DFT results

Task: estimate the r2SCAN result for monoclinic Ba2GeN [#14].
Answer: net magnetization 0.00 μ_B/atom

Q: What does r2SCAN give for CeCoIn5 [P4/mmm]?
A: The net magnetization is 0.00 μ_B/atom.

Q: What does r2SCAN give for monoclinic Sr2Ru3O8 [#12]?
A: The net magnetization is 0.00 μ_B/atom.

Q: What does r2SCAN give for trigonal LaAl2Ge2 [#164]?
A: The net magnetization is 0.00 μ_B/atom.

Task: estimate the PBEsol result for stannite Cu2HgSiTe4 [#121].
Answer: net magnetization 0.00 μ_B/atom

Task: estimate the r2SCAN result for orthorhombic Hf2Al3 [#43].
Answer: net magnetization 0.00 μ_B/atom

Task: estimate the r2SCAN result for rhombohedral AgRhS2 [#160].
Answer: net magnetization 0.00 μ_B/atom

Q: What does r²SCAN+rVV10 give for hexagonal Sc5As4Te [#194]?
A: The net magnetization is 0.00 μ_B/atom.

Task: estimate the r2SCAN result for tetragonal ZrMnSb [#129].
Answer: net magnetization 0.00 μ_B/atom

Q: What does HSE06 give for cubic Ba4TiP4 [#218]?
A: The net magnetization is 0.00 μ_B/atom.

Task: estimate the HSEsol result for LaCuO3 [R-3c].
Answer: net magnetization 0.00 μ_B/atom

Q: What does HSE06 give for orthorhombic RbMoSbO6 [#46]?
A: The net magnetization is 0.00 μ_B/atom.